Task: estimate the RPBE-D3//r2SCAN+rVV10 result for AlMe3 on Br-terminated Si(100)-(2×1) with one Br per dimer atom (associative (non-dissociative) adsorption at 0.85 nm⁻²) (remark: not checked against measurements; at best metastable, as a reacted form is lower in r2SCAN+rVV10).
Answer: E_ads (vs. ½ Al2Me6) 0.03 eV

Q: What does HSE06 ΔSCF on r2SCAN geometries give for Zr on Hf's site next to interstitial H in monoclinic HfO2 [P21/c] (charge +1, atom: Zr with 7 O at 2.04 to 2.30 Å, part of the defect) (remark: such values missed their lab check, which had only other elements)?
A: The Zr 3d binding energy minus that of zirconium substituting for hafnium in charge state 0 is 0.35 eV.

Task: estimate the B3LYP-D4/C-PCM result for the first transition state in the aqueous cleavage of the Ga-O bond of Ga(OH)2(H2O)-OIn(OH)2(H2O) (a cluster model of an oxide of In, Ga, Zn or Sn, such as IGZO or ITO) by HF (3 further explicit waters, etchant at 1 mol/L, a path on which the metal first binds the new group; at this point: Ga-F forms).
Answer: length of the Ga–O bond to the leaving group 1.919 angstrom, magnitude of the imaginary wavenumber 87 1/cm, d(Ga–F) of the forming bond 2.587 angstrom and attack angle relative to the bond to the leaving group 80 °

Task: estimate the PBEsol on r2SCAN+rVV10 geometries result for As_N at the 180° (21-30) domain wall in wurtzite AlN (IDB*, kink density 1 per 2.5 cells, wall displacement via kink migration, charge 0, wall coverage one defect per 82 Å²) (remark: not checked against measurements).
Answer: barrier to the wall stepping through the defect in the more favorable direction 0.704 eV, harder-direction activation barrier for a domain-wall step across the defect 0.725 eV, overall activation energy for the domain wall to cross the defect, easier direction 1.141 eV, overall DW propagation barrier across the defect site (harder direction) 1.187 eV and domain-wall propagation barrier in the absence of the defect, at equal wall area 0.940 eV